formula & space group & case & functional & surface energy [J m-2] & experiment \\
\hline
4H-Cu & P63/mmc & (0001) surface, 18.7 Å film & PET-OMAD-S (machine-learned potential) & 1.6 & Cu (Fm-3m): mean surface energy = 1.725 J/m² \\
B2 BeNi & - & (110) face, 11.0 Å thick film & DFT-PBEsol & 2.6 & - \\
MgLa2TiO6 & P2_1/c & (010) face, 5.7 Å thick film & DFT-PBE & 0.9 & - \\
In2GaAlSb4 & Cm & (010) face, 4.5 Å thick film & DFT-r2SCAN & 0.4 & - \\
Li2TiO3 & C2/c & (010) face, 8.6 Å thick film & MACE-MPA-0 (machine-learned potential) & 1.8 & - \\
D023 TiAl3 & I4/mmm & (100) surface, 7.8 Å film & PET-OMat-S (machine-learned potential) & 1.6 & - \\
AlB2-type VB2 & P6/mmm & (11-20) face, 6.0 Å thick film & MACE-MPA-0 (machine-learned potential) & 3.1 & - \\
SnSb & P4/mmm & (110) face, 8.7 Å thick film & PET-OMat-S (machine-learned potential) & 0.3 & - \\